Computed values

Formula; Space group; Theory; Remark; Bulk modulus [GPa]
FeSc5Se6; P-31m; PET-OMat-S (machine-learned potential); not the ground state; 74
BaLa2Cu; P4mm; PET-MAD-S 1.6 (machine-learned potential); -; 25
Ba2Ga2Sr; P-3m1; MACE-MPA-0 (machine-learned potential); -; 15
SrCuPtGe2; I-4m2; PET-OMat-S (machine-learned potential); -; 74
Al3AsBi3In; Pmm2; DFT-PBEsol; -; 46
Rb2AgBi; Cmcm; DFT-PBEsol; -; 15
Nb5Ni; Cmmm; DFT-HSE06; -; 187
Hf2S3Te; P3m1; rVV10; -; 35
As3SSc4; Cmmm; PET-MAD-S 1.6 (machine-learned potential); -; 85
AgLi2PSe4; I-42m; SevenNet-0 (machine-learned potential); -; 26
Al3CoRu2; Cmmm; DFT-HSE06; -; 214
InAsO4; I41/a; DFT-PBEsol; -; 158
Ca2GaIn3Te8; Pm; PET-OMat-S (machine-learned potential); -; 24
BaVBiO6; P312; DFT-PBEsol; -; 83
LaRhTe; F-43m; DFT (LDA); -; 105
B6As5N; P31m; DFT-PBEsol; -; 162